Simulation summary

Q: What does r2SCAN give for an O atom (bonded to 1 In, 1 Ga and 1 Zn; to 1 In, 1 Ga and 2 Zn without the defect; 1.72 Å from the defect) at interstitial H (charge +1; as a hydroxyl; nearest metals Zn at 2.2 Å, Zn at 2.4 Å, Zn at 2.7 Å, In at 2.7 Å and In at 2.9 Å) in amorphous InGaZnO4 (remark: not checked against measurements; a learned potential made the glass; without the cell's charged background, about 0.2 eV higher per unit of positive charge; with the core hole its sign may differ)?
A: The initial-state ΔBE(O 1s) vs. the O mean in the defect-free film is 0.03 eV and the initial-state O 1s core-level shift (CLS) from the same atom's binding energy in the pristine structure is 0.08 eV.

Q: What does r2SCAN give for an O atom (bonded to 3 Ga; 2.58 Å from the defect) at interstitial H (charge -1; as H on metal; nearest metals Ga at 1.6 Å, Ga at 2.1 Å, Ga at 2.8 Å, Ga at 2.8 Å and Ga at 3.5 Å) in amorphous Ga2O3 (remark: not checked against measurements; a learned potential made the glass; usually not the lowest form at this charge; without the cell's charged background, about 0.2 eV higher per unit of positive charge; with the core hole its sign may differ)?
A: The initial-state ΔBE(O 1s) vs. the O mean in the defect-free film is -0.23 eV and the initial-state O 1s core-level shift (CLS) from the same atom's binding energy in the pristine structure is -0.24 eV.

Q: What does r2SCAN give for an O atom (bonded to 3 In; 3.96 Å from the defect) at interstitial H (charge -1; as H on metal; nearest metals In at 1.8 Å, In at 2.2 Å, Zn at 2.4 Å, In at 2.5 Å and In at 3.1 Å) in non-crystalline In–Ga–Zn oxide with [In]:[Ga]:[Zn] = 4:2:3 (remark: not checked against measurements; a learned potential made the glass; usually not the lowest form at this charge; without the cell's charged background, about 0.2 eV higher per unit of positive charge; with the core hole its sign may differ)?
A: The initial-state ΔBE(O 1s) vs. the O mean in the defect-free film is -0.18 eV and the initial-state O 1s core-level shift (CLS) from the same atom's binding energy in the pristine structure is -0.12 eV.

Q: What does r2SCAN give for an O atom (bonded to 3 In and 1 Ga; 3.90 Å from the defect) at interstitial H (charge +1; as a hydroxyl; nearest metals Zn at 2.4 Å, Zn at 2.5 Å, In at 2.5 Å, Zn at 2.5 Å and Ga at 2.6 Å) in non-crystalline In–Ga–Zn oxide with [In]:[Ga]:[Zn] = 5:1:6 (remark: not checked against measurements; a learned potential made the glass; without the cell's charged background, about 0.2 eV higher per unit of positive charge; with the core hole its sign may differ)?
A: The initial-state ΔBE(O 1s) vs. the O mean in the defect-free film is 0.52 eV and the initial-state O 1s core-level shift (CLS) from the same atom's binding energy in the pristine structure is 0.08 eV.

Q: What does r2SCAN give for an O atom (bonded to 1 Ga and 2 Zn; 3.47 Å from the defect) at an O vacancy (charge 0; the missing O was bonded to 1 Ga and 2 Zn; nearest metals Ga at 1.5 Å, Zn at 1.6 Å, Zn at 2.0 Å, Zn at 3.5 Å and Zn at 3.6 Å) in non-crystalline In–Ga–Zn oxide with [In]:[Ga]:[Zn] = 1:1:2 (remark: not checked against measurements; a learned potential made the glass; with the core hole its sign may differ)?
A: The initial-state ΔBE(O 1s) vs. the O mean in the defect-free film is -0.46 eV and the initial-state O 1s core-level shift (CLS) from the same atom's binding energy in the pristine structure is 0.13 eV.

Task: estimate the r2SCAN result for an O atom (bonded to 3 In and 1 Zn; 2.80 Å from the defect) at an O vacancy (charge +2; the missing O was bonded to 3 In and 1 Zn; nearest metals In at 2.3 Å, In at 2.4 Å, In at 2.4 Å, Zn at 2.7 Å and Ga at 3.6 Å) in non-crystalline In–Ga–Zn oxide with [In]:[Ga]:[Zn] = 4:1:1 (remark: not checked against measurements; a learned potential made the glass; includes a lasting rearrangement of the glass; without the cell's charged background, about 0.2 eV higher per unit of positive charge; with the core hole its sign may differ).
Answer: initial-state ΔBE(O 1s) vs. the O mean in the defect-free film 0.37 eV and initial-state O 1s core-level shift (CLS) from the same atom's binding energy in the pristine structure 0.57 eV

Q: What does r2SCAN give for an O atom (bonded to 2 In and 1 Zn; to 2 In, 1 Ga and 1 Zn without the defect; 3.72 Å from the defect) at interstitial H (charge -1; as a hydroxyl; nearest metals In at 2.6 Å, In at 2.6 Å, Zn at 2.7 Å, Zn at 2.8 Å and Zn at 3.0 Å) in non-crystalline In–Ga–Zn oxide with [In]:[Ga]:[Zn] = 2:1:2 (remark: not checked against measurements; a learned potential made the glass; it may ionize in a larger cell; metals trap two of the electrons, and in HSE06 such forms are almost never as stable as charge +1; includes a lasting rearrangement of the glass; without the cell's charged background, about 0.2 eV higher per unit of positive charge; with the core hole its sign may differ)?
A: The initial-state ΔBE(O 1s) vs. the O mean in the defect-free film is -0.56 eV and the initial-state O 1s core-level shift (CLS) from the same atom's binding energy in the pristine structure is -1.02 eV.

Task: estimate the r2SCAN result for an O atom (bonded to 3 In and 1 Ga; 3.00 Å from the defect) at an O vacancy holding one H (charge -1; as H on metal; the missing O was bonded to 3 In and 1 Ga; nearest metals Ga at 1.3 Å, In at 1.7 Å, In at 2.6 Å, In at 2.6 Å and In at 3.7 Å) in amorphous In-Ga-O with In:Ga = 3:1 (remark: not checked against measurements; a learned potential made the glass; metals trap two of the electrons, and in HSE06 such forms are almost never as stable as charge +1; without the cell's charged background, about 0.2 eV higher per unit of positive charge; with the core hole its sign may differ).
Answer: initial-state ΔBE(O 1s) vs. the O mean in the defect-free film 0.58 eV and initial-state O 1s core-level shift (CLS) from the same atom's binding energy in the pristine structure 0.06 eV

Task: estimate the r2SCAN result for an O atom (bonded to 4 Zn; 2.93 Å from the defect) at an O vacancy (charge 0; the missing O was bonded to 1 Ga and 2 Zn; nearest metals Zn at 1.6 Å, Ga at 1.6 Å, Zn at 2.2 Å, Zn at 2.6 Å and Ga at 3.3 Å) in non-crystalline In–Ga–Zn oxide with [In]:[Ga]:[Zn] = 1:3:6 (remark: not checked against measurements; a learned potential made the glass; with the core hole its sign may differ).
Answer: initial-state ΔBE(O 1s) vs. the O mean in the defect-free film -0.04 eV and initial-state O 1s core-level shift (CLS) from the same atom's binding energy in the pristine structure 0.38 eV

Q: What does r2SCAN give for an O atom (bonded to 3 In; to 4 In without the defect; 2.65 Å from the defect) at an O vacancy (charge +2; the missing O was bonded to 3 In; nearest metals In at 2.4 Å, In at 2.6 Å, In at 2.9 Å, In at 2.9 Å and Zn at 3.2 Å) in non-crystalline In–Ga–Zn oxide with [In]:[Ga]:[Zn] = 10:1:1 (remark: not checked against measurements; a learned potential made the glass; without the cell's charged background, about 0.2 eV higher per unit of positive charge; with the core hole its sign may differ)?
A: The initial-state ΔBE(O 1s) vs. the O mean in the defect-free film is 0.27 eV and the initial-state O 1s core-level shift (CLS) from the same atom's binding energy in the pristine structure is 0.09 eV.

Task: estimate the r2SCAN result for an O atom (bonded to 2 Ga and 2 Zn; 2.82 Å from the defect) at an O vacancy holding one H (charge -1; as H on metal; the missing O was bonded to 1 Ga and 2 Zn; nearest metals Zn at 1.6 Å, Ga at 1.6 Å, Zn at 2.2 Å, Zn at 2.6 Å and In at 3.3 Å) in non-crystalline In–Ga–Zn oxide with [In]:[Ga]:[Zn] = 2:1:1 (remark: not checked against measurements; a learned potential made the glass; the structure isn't a minimum in HSE06; it may ionize in a larger cell; metals trap two of the electrons, and in HSE06 such forms are almost never as stable as charge +1; without the cell's charged background, about 0.2 eV higher per unit of positive charge; with the core hole its sign may differ).
Answer: initial-state ΔBE(O 1s) vs. the O mean in the defect-free film 0.92 eV and initial-state O 1s core-level shift (CLS) from the same atom's binding energy in the pristine structure -0.04 eV